amorphous InGaZnO4 with a low mass density of 5.24 g cm⁻³, Ga atom (bonded to 4 O; 2.70 Å from the defect) at interstitial H (charge -1; as H on metal; nearest metals Zn at 1.6 Å, Zn at 2.6 Å, Ga at 2.7 Å, Zn at 3.1 Å and In at 3.1 Å); DFT (r2SCAN) (remark: not checked against measurements; a learned potential made the glass; usually not the lowest form at this charge; without the cell's charged background, about 0.2 eV higher per unit of positive charge; with the core hole its sign may differ); initial-state Ga 1s core-level shift (CLS) from the mean Ga binding energy in the defect-free film: 0.15 eV; initial-state contribution to the Ga 1s binding energy shift, referenced to the same atom with no defect present: -0.12 eV